Calculated properties

formula & symmetry & system & method & result \\
\hline
Ga$_{3}$Al$_{2}$P$_{5}$ & C2, #5 & (100) surface plane, 4.3 Å thick & r2SCAN+D3(BJ) & E$_{vac}$ − E$_{CBM}$ 4.12 eV \\
Tl$_{2}$ZnSnS$_{4}$ & C2, #5 & - & HSE06 hybrid DFT & calculated band-gap energy 2.75 eV \\